the aqueous cleavage of the Si-Si bond of SiF3-SiH2PH2 (a cluster model of phosphorus-doped silicon) by HF (3 further explicit waters, etchant at 1 mol/L, associative path) was studied in r2SCAN-D4/SMD//B3LYP-D4 (remark: this method missed its lab check; the change with temperature is unreliable), where its lg(k/s⁻¹) per bond from Eyring theory at 80 °C and c(etchant) = 1 mol/L equals -2.5.